DFT results

ZrFe4Al8 [I4/mmm], without spin polarization
functional: r2SCAN meta-GGA
enthalpy of formation: -0.23 eV per atom

CdInAlTe4 [Pc]
functional: r2SCAN meta-GGA
density: 5.24 g/cm^3
atomization energy per atom: 2.85 eV per atom

CuIn5Te8 [P-42m]
functional: r2SCAN+rVV10
V/N: 34.1 Å^3/atom

CsSiF5 [Cmc2_1]
functional: DFT (PBE)
V/N: 18.9 Å^3/atom

palmierite-type potassium lead sulfate
functional: DFT (PBE)
enthalpy of formation: -1.68 eV per atom

CuTiF6 (copper(II) hexafluorotitanate) [P4/mmm]
functional: HSE06 hybrid DFT
V/N: 16.6 Å^3/atom

Li2SnSe3 [P-31m]
functional: HSE06 hybrid DFT
computed min. direct gap: 1.67 eV

Ac3NiAs6 [P21/m]
functional: r2SCAN meta-GGA
magnetic moment per atom: 0.00 μB per atom

alpha′-FeCo, transition: Curie
functional: r2SCAN linear response
mean-field Curie temperature from linear-response theory: 3075 K
paramagnetic Curie temperature θ_p from linear-response theory: 2700 K
spin-wave bandwidth (linear response): 1461 meV

Tl2HfF6 [Fm-3m]
functional: r2SCAN+U
density: 6.97 g/cm^3
formation energy with respect to competing phases: 53 meV/atom

U2PN [P6_3/mmc]
functional: r2SCAN+rVV10
remark: the crystal is unstable
energy liberated by reaction with solid H2O: 4.64 eV per molecule

monoclinic titanium monoxide
functional: r2SCAN meta-GGA
remark: the magnetic order is undecided
highest magnetic moment on any atom: 0.23 Bohr magnetons
saturation magnetization: 0.00 T
Fermi-level spin polarization magnitude: 0.0 %
energy of the lowest non-ferromagnetic order relative to the ferromagnetic state: -3 meV per magnetic atom

FeOs3 [P63/mmc]
functional: r2SCAN meta-GGA
magnetic moment per atom: 0.00 μB per atom

Cu5Co3O8 [R-3m]
functional: r2SCAN meta-GGA
V/N: 10.0 Å^3/atom

Au3IrI6 [R-3]
functional: r2SCAN+D4
magnetic moment per atom: 0.00 μB per atom

CsVO2 [Pnma]
functional: r2SCAN+U
magnetic moment per atom: 0.00 μB per atom

BaLaPt7 [R-3m]
functional: r2SCAN meta-GGA
magnetic moment per atom: 0.00 μB per atom

MnPd3O4 [Cmmm]
functional: r2SCAN+U
V/N: 12.7 Å^3/atom

Cs2TlCuF6 [Fm-3m]
functional: HSE06+D3
computed band gap E_g: 2.04 eV

K4I3Br [Pm-3m]
functional: DFT (PBE)
computed min. direct gap: 3.93 eV

SbAs2 [P-3m1]
functional: r2SCAN meta-GGA
bulk modulus: 34 GPa

Be15Al2Si2C11 [P3m1]
functional: r2SCAN meta-GGA
computed min. direct gap: 1.97 eV

Hf4Ni7Ga4 [P-43m]
functional: DFT (PBE)
magnetic moment per atom: 0.00 μB per atom

KCoAs [P4/nmm]
functional: r2SCAN+rVV10
V/N: 25.2 Å^3/atom